Formula & Symmetry & System & Theory & Remark & Result \\
\hline
metal-insulator-metal structure with Pt(111) electrodes and an amorphous ZrO$_{2}$ dielectric & - & Zr atom (bonded to 4 O at 1.93 to 2.14 Å and 2 Pt at 2.78 to 2.93 Å; 2.3 Å into the amorphous ZrO2 from the electrode's outer plane) in a stack & LAK ΔSCF on r2SCAN geometries & atoms' shifts narrowly missed their lab check; one small model of the interface; the oxide's binding energies are probably too high & difference of the Zr 3d binding energy from that of gaseous ZrF4 (the solid's counted from the Fermi level, and the gas's from the vacuum level) -10.33 eV \\
gas-phase reaction CH3NHCH2CH2N(CH3)CH3 → CH3N(CH3)CHCH2 + CH3NH2 & - & - & RPBE//PBE0-D3(BJ) & not checked against measurements & reaction enthalpy at 298 K 3.5 kJ/mol \\
bare Cu(111) & - & reaction RuO4 → RuO4* (between the inhibitors) at a full inhibitor layer of benzotriazole (bound by benzotriazole → C6H4N3* + ½ H2; 4.7 per nm²), less one molecule per cell,, 1.48 nm² cell, gas at 10 Pa & transition-state theory on optB88-vdW//r2SCAN+rVV10 & not checked against measurements; from a constrained structure, not a true saddle; the inhibitors move aside, over an unknown barrier; the top may be a constrained point on the way into the layer; with estimated vibrations & log10 of the reverse rate constant in s⁻¹ (250 °C) -4.4; log10 of the reaction probability per collision (250 °C) -0.6 \\
SiClN(CH$_{3}$)$_{2}$/TiSi(210) (Si termination, lattice parameters b < c < a) & - & - & rev-vdW-DF2 & - & shortest bond from adsorbate N to surface Ti 2.26 Å; shortest bond from adsorbate Si to surface Si 2.41 Å; shortest bond from adsorbate Si to surface Ti 2.48 Å; C-N bond length within the adsorbate 1.48 Å; N-Si bond length within the adsorbate 1.83 Å; Si-Cl bond length within the adsorbate 2.13 Å \\
rhombohedral HfO$_{2}$ (111) slab model (space group R3, No. 146, 5 cation layers, no substrate) & - & indexed on a 5.1 × 5.1 × 5.1 Å cell, with 4 H2O taken up on each face per 44 Å² cell, faces named by its polarization as cut & r2SCAN on r2SCAN+rVV10 geometries & not checked against measurements; the film left that phase as it relaxed, and what it became depends on the search & excess energy per surface area (mean of both faces, relative to the crystal and free H2O at 0 K) -0.651 J/m²; energy relative to the bulk monoclinic (P21/c) phase and free H2O at 0 K 24.7 meV per cation \\
layered hexagonal (held flat) Al0.83Sc0.17N with Ga on 33.3% of the cation sites & - & stress-free, one quasi-random Al24Ga16Sc8N48 cell & r2SCAN+rVV10 & not checked against measurements & energy relative to the wurtzite phase 249.2 meV per formula unit \\
gas-phase dissociation Si(OH)(OMe)2 → Si(OMe)2 + OH & - & - & PBE0-D3(BJ)//ωB97X-D3(BJ) & not checked against measurements & bond dissociation energy at 0 K 3.40 eV \\
atomic Br on O-precovered Mo(110) (10.7 O/nm²) & - & surface cell area 1.12 nm² & r2SCAN+rVV10//rev-vdW-DF2 & the same calculation in rev-vdW-DF2 missed its lab check on clean surfaces; the layer has a lower arrangement that the search missed & adsorption energy (negative if bound) -3.76 eV; change in adsorption energy from the clean surface (positive if weaker) 0.48 eV \\
Ga-doped layered hexagonal Al$_{0.75}$Sc$_{0.25}$N (8.33% of cation sites, layers held flat) & - & epitaxially strained to the (0001) plane of the wurtzite phase at -3% biaxial strain, single Al$_{32}$Sc$_{12}$Ga$_{4}$N$_{48}$ SQS & HSE06 on r2SCAN+rVV10 geometries & not checked against measurements & energy relative to the wurtzite film 548.5 meV per formula unit \\
beta-Ga2O3 & C2/m & C on O's site next to Cl on O's site, charge +1, on the O site with 3 Ga at 1.84 to 1.94 Å, atom: Ga with 4 O at 1.93 to 2.32 Å, 1 C at 1.95 Å and 1 Cl at 2.42 Å, 1.9 Å from the defect & HSE06 ΔSCF on r2SCAN geometries & such values missed their lab check, which had only other elements & core-level Ga 2p binding-energy shift (relative to the same site in the perfect crystal) 0.14 eV; core-level Ga 2p binding-energy shift (relative to the mean over Ga's sites in the perfect crystal) 0.09 eV \\
w-ZnO:Mg with Mg at 16.7% of cation sites & - & film orientation (0001), +3% biaxial strain, single quasi-random Zn$_{40}$Mg$_{8}$O$_{48}$ supercell, mono-domain & LDA & the same calculation in r2SCAN+rVV10 missed its lab check & piezoelectric constant d33,f of a clamped film (along its normal) 12.98 pm/V \\
gas-phase dissociative ionization e⁻ + WCl5(NHMe) → WCl4(NHMe) + Cl⁺ + 2 e⁻ & - & - & r2SCAN-D4//ωB97X-D3(BJ) & not checked against measurements & thermochemical threshold energy at 0 K 15.35 eV \\
the reaction SiFN(CH3)2* → N(CH3)2* + SiF* on Si-terminated NbSi2(10-12) & - & - & rev-vdW-DF2 & this method missed its lab check; the barrier may be too low, as DFT didn't follow the whole path & activation barrier from the adsorbed reactant 0.35 eV \\
Hf substituting for one Si atom at a depth of 3.0 Å in Co/Si-terminated CoSi(100) & - & - & r2SCAN+rVV10 on rescaled rev-vdW-DF2 geometries & the same calculation in rev-vdW-DF2 missed its lab check on pure metals; the slab may have a lower magnetic state & segregation energy (from the like site 4.4 Å deep, negative if this site is favored) -0.16 eV \\
Si$_{3}$N$_{4}$ (amorphous, surface F: 4.3 nm⁻², surface NH: 4.3 nm⁻²) & - & etch step (*N)2SiF2 + HF(g) + H2O(g) → (*N)SiF3 + *NH + H2O(g) (HF breaking the Si-N back bond, with H2O as the proton's relay; once the site has reacted with 1 HF), 1.16 nm² slab cell, reaction at the Si with starting bonds of 1.58 and 1.58 Å to F and 1.72 and 1.74 Å to N, of which the 1.72 Å one is cleaved & r2SCAN+rVV10 & its edge-sharing tetrahedra may be unusually reactive; one patch of a glass that a learned potential made; one site of one small amorphous model; the surface is metastable, as it has a lower form & length of the new Si-F bond in the product 1.57 Å; length of the new N-H bond in the product 1.01 Å \\
amorphous multicomponent oxide with In, Ga and Zn cations in a mole ratio of 10:1:1 & - & Ga atom (bonded to 5 O; 3.41 Å from the defect) at interstitial H (charge -1; as H on metal; nearest metals In at 2.0 Å, In at 2.0 Å, In at 2.5 Å, In at 3.0 Å and Zn at 3.1 Å) & r2SCAN & such values missed their lab check; a learned potential made the glass; usually not the lowest form at this charge & quadrupole coupling C_Q of ⁷¹Ga 12.1 MHz; field-gradient asymmetry η 0.28 \\